Computed values

formula & case & theory & remark & result \\
\hline
La/Ta co-substituted anatase TiO$_2$ with 1 La and 1 Ta on the Ti sublattice per 16 f.u. & most favorable arrangement found, C2 symmetry, no external stress & DFT (PBEsol) & not checked against measurements & lowest zone-center optical phonon (48-atom cell, no LO-TO splitting) 56 cm-1; highest zone-center optical phonon (48-atom cell, no LO-TO splitting) 897 cm-1 \\
a-SiO$_2$ with a surface OH coverage of 4.1 per nm² & reaction O-H* + Ru(tmm)(CO)3 → O-Ru(CO)3(tmm·H)* (Ru(tmm)(CO)3 = tricarbonyl(trimethylenemethane)ruthenium) at a full inhibitor layer of trimethoxy(phenyl)silane (bound by SiPh(OMe)3 + H* → SiC8H11O2* + CH4O; 2.1 per nm²), 1.45 nm² slab cell, gas phase at 10 Pa & transition-state theory on ωB97M-V//r2SCAN+rVV10 & not checked against measurements; one patch of a glass that a learned potential made; the slab has a lower form; with estimated vibrations & Arrhenius activation energy of the reaction from the adsorbed state (250 °C) 1.45 eV; log10 of the rate constant of the reaction from the adsorbed state in s⁻¹ (250 °C) -2.1; log10 of the reverse rate constant in s⁻¹ (250 °C) 3.9; log10 of the forward rate per site in s⁻¹, ignoring the reverse reaction (250 °C) -9.5 \\
reaction [Hf(HO$_2$)(O$_2$)(OH)$_3$(H$_2$O)]²⁻ + H$_2$O$_2$ ⇌ [Hf(HO$_2$)$_2$(O$_2$)(OH)$_2$]²⁻ + 2 H$_2$O in aqueous solution & ligand, in any protonation state: peroxide & r2SCAN-D4/SMD//B3LYP-D4 with 12 explicit outer waters & not checked against measurements, and ωB97M-V/SMD's mean absolute error on binding constants is 1.8 log units & log10 of the equilibrium constant at 25 °C 3.3 \\
amorphous In-Ga-Zn oxide (In:Ga:Zn = 3:1:1) & O atom (bonded to 3 In; 3.77 Å from the defect) at interstitial H (charge +1; as a hydroxyl; nearest metals In at 2.5 Å, In at 2.8 Å, In at 2.9 Å, In at 3.1 Å and In at 3.1 Å) & HSE06 on r2SCAN geometries & such values missed their lab check; a learned potential made the glass & quadrupole coupling C_Q of ¹⁷O 3.21 MHz \\
the aqueous equilibrium [MoOF5(OH)]²⁻ + HF ⇌ [MoOF6]²⁻ + H2O & - & LC-ωPBE-D3(BJ)/SMD//B3LYP-D4 with no outer waters & not checked against measurements, and ωB97M-V/SMD's mean absolute error on binding constants is 8.1 log units & log10 of the equilibrium constant at 25 °C 7.1 \\
bond scission in CH$_2$CH* to give CH$_2$* and CH* on NiSi(010) with a mixed Ni–Si termination (axis convention b < a < c) & - & optB88-vdW//rev-vdW-DF2 & the same calculation in rev-vdW-DF2 missed its lab check; the surface itself rearranges; the barrier may be too low, as DFT didn't follow the whole path & activation barrier from the adsorbed reactant 1.38 eV \\
SiO$_2$ on Si$_{0.75}$Ge$_{0.25}$(001) strained to the silicon lattice & Si dangling bond (backed by two Si and one Ge, a model of the Pb1 centre) near the interface, 1.0 Å into the Si0.75Ge0.25 from interface 1, total charge 0, reaction: Si• + H2O → Si-OH + H & HISS & one path at one site in one model; the released atom ends up bonded, not free; not checked against measurements & forward barrier 2.10 eV; reverse barrier 2.11 eV; reaction energy (final less initial state) -0.01 eV \\
Sc + Fe system (two neutral atoms in free space) & μ < 0 if Fe is δ−, lowest-energy electronic solution found & scalar-relativistic r2SCAN & - & dipole moment (0.5 Å apart) -2.11 D; dipole moment (0.6 Å apart) 0.85 D; dipole moment (0.7 Å apart) -0.21 D; dipole moment (0.8 Å apart) -1.03 D; dipole moment (0.9 Å apart) -2.04 D; dipole moment (1 Å apart) -2.80 D \\